Compound	Space group	Method	Result
marcasite-type ruthenium dinitride	-	r²SCAN	interband ε2 (0.5 eV) 54; interband ε2 (0.75 eV) 36; interband ε2 (1 eV) 26; interband ε2 (1.25 eV) 26; interband ε2 (1.5 eV) 27; interband ε2 (2 eV) 26
Co<sub>2</sub>CuSnGe	Pmma, #51	r²SCAN	mean Bader charge (Co) -0.18 e; mean Bader charge (Cu) -0.02 e; mean Bader charge (Sn) 0.40 e; mean Bader charge (Ge) -0.01 e
MnAg<sub>5</sub>Au<sub>6</sub>	Immm, #71	r²SCAN	states at the Fermi level 0.30 per eV per atom
CuIBr<sub>3</sub>	P-1, #2	r2SCAN+rVV10	calculated band gap 0.29 eV
Rb4Y3PuSe8	R-3m	r2SCAN+rVV10 shifted to the HSE06 gap	refractive index at 589 nm (across c) 2.36; refractive index at 589 nm (along c) 2.19
Ca<sub>2</sub>Rh<sub>2</sub>Ga<sub>3</sub>Sn	Cm, #8	r²SCAN	energy of formation -0.69 eV per atom
Y<sub>2</sub>ZnO<sub>4</sub>	C2/m, #12	r2SCAN + spin-orbit coupling	valence spin splitting 0.00 meV; valence spin splitting coefficient α 0.00 eV Å; conduction spin splitting 0.00 meV; conduction spin splitting coefficient α 0.00 eV Å
Tl<sub>2</sub>VBr<sub>2</sub>Cl<sub>4</sub>	C2/m, #12	HSE06	sizes of the largest moments within atomic spheres (V) 0.96 μB